CoFeMnNi₂Pd₂Pt₅ [No. 6] | HSE06 | computed band gap Eg: 0.0 eV
zircon-type AsO₄Sc (110) surface [No. 141], 7.1 Å thick layer | HSE06 | computed band gap Eg: 5.2 eV
N₄OSr₈ (001) surface [No. 216], 10.8 Å thick layer | HSE06 | computed band gap Eg: 0.0 eV
LiN₃ (11-20) surface [No. 166], 8.1 Å thick layer | WC | computed band gap Eg: 3.4 eV
BaS₃V (010) surface [No. 36], 5.7 Å thick layer | PBEsol | computed band gap Eg: 0.0 eV
MnPtGe [P-6m2] | MS-B86bl | computed band gap Eg: 0.0 eV
GeSiSn₂ (010) surface [No. 11], H-passivated thin film, t = 6.4 Å | r2SCAN | computed band gap Eg: 1.5 eV
SnZr₂ (11-20) surface [No. 194], 10.0 Å thick layer | HSE06 | computed band gap Eg: 0.0 eV
AgAs₄La₂Ni₃ [No. 115] | PBEsol | computed band gap Eg: 0.0 eV
Ag₂AlTe₃ (010) surface [No. 9], 19.9 Å thick layer | v2-sregTM | computed band gap Eg: 0.0 eV
I₂OSZr [No. 2] | rev-vdW-DF2 | computed band gap Eg: 1.7 eV
N₆NbTa₇ [No. 12] | vdW-DF-cx | computed band gap Eg: 0.0 eV